## α-cristobalite SiO2(101) with 4.9 single silanols per nm², reaction O-H* + GeCl4 + NMe3 → O-GeCl3* + NMe3·HCl (first ligand exchange), 1.63 nm² cell
RPBE//r2SCAN+rVV10 results
remark: not checked against measurements
co-adsorption energy of both molecules before reaction (negative if bound): -0.01 eV
reaction energy (from the separated reactants to the separated products): 0.00 eV
reaction energy (from the separated reactants to the separated products, at the best site found): -0.02 eV
reaction energy (from the separated reactants to the adsorbed products, before desorption): -0.30 eV
desorption energy of the gaseous product: 0.30 eV

## Ge(111), with one H on each top Ge atom, etch step (*Ge)Ge(OH)3 + H2O(g) + NH3(g) → *GeH + Ge(OH)4(g) + NH3(g) (H2O breaking the last Ge-Ge back bond, with NH3 as the proton's relay; once the site has reacted with 2 H2O), 1.25 nm² cell
HSE06-D3(BJ)//r2SCAN+rVV10 with a ωB97M-V cluster correction results
remark: not checked against measurements
co-adsorption energy of both molecules before reaction (negative if bound): -0.89 eV